DFT results

formula & symmetry & system & functional & remark & result \\
\hline
rhombohedral bismuth iron oxide & #161 & -2.25% biaxial strain parallel to (0001) & MACE-MPA-0 (machine-learned potential) & - & energy relative to the unstrained structure 12.25 meV/atom; mean in-plane normal stress in the tension-positive convention -6.647 GPa \\
beta-NaS & P63/mmc & +0.5% biaxial strain in the (0001) plane & PET-OMat-S (machine-learned potential) & - & energy relative to the unstrained structure 0.249 meV/atom; mean in-plane normal stress in the tension-positive convention 0.351 GPa \\
Ta₂HfSi₆ & #21 & +2.4% biaxial strain parallel to (010) & PET-OMat-S (machine-learned potential) & - & energy relative to the unstrained structure 20.23 meV/atom; mean in-plane normal stress in the tension-positive convention 8.543 GPa \\
AlTaO4 & Pbcn & -1% biaxial strain in the (001) plane & DFT-PBEsol & - & energy relative to the unstrained structure 2.952 meV/atom; mean in-plane normal stress in the tension-positive convention -4.447 GPa \\
6H-carborundum & - & uniaxially strained by +3% along [0001] & Tersoff (force field) & - & energy relative to the unstrained structure 14.87 meV/atom; uniaxial stress σ (positive in tension) 15.12 GPa \\
ZrHfCo₄Si₄ & #123 & uniaxially strained by +2.4% along [110] & PET-OMat-S (machine-learned potential) & - & energy relative to the unstrained structure 6.374 meV/atom; uniaxial stress σ (positive in tension) 6.143 GPa \\
Ge15Si & Pm & -4.5% uniaxial strain along [010], other dimensions held & GFN1-xTB (tight binding) & - & energy relative to the unstrained structure 19.70 meV/atom; uniaxial stress σ (positive in tension) -5.945 GPa \\
hafnium(IV) silicate & #187 & ε_biax = +2% in the (10-10) plane, all other strains zero & SevenNet-0 (machine-learned potential) & - & energy relative to the unstrained structure 13.70 meV/atom; mean in-plane normal stress in the tension-positive convention 4.535 GPa \\
double perovskite barium zinc tungstate & - & uniaxially strained by -1.2% along [110] & DFT-PBEsol & - & energy relative to the unstrained structure 1.140 meV/atom; uniaxial stress σ (positive in tension) -2.163 GPa \\
MgCu & #221 & under +1.5% shear between [001] and [110] & EAM (force field) & - & energy relative to the unstrained structure 0.524 meV/atom; τ 0.652 GPa \\
AlScN₂ & #12 & ε_biax = +3% in the (001) plane, all other strains zero & DFT (LDA) & - & energy relative to the unstrained structure 29.22 meV/atom; mean in-plane normal stress in the tension-positive convention 15.15 GPa \\
In₅Zn & #155 & ε_biax = +1% in the (0001) plane, all other strains zero & DFT-r2SCAN & doubtful & energy relative to the unstrained structure 1.132 meV/atom \\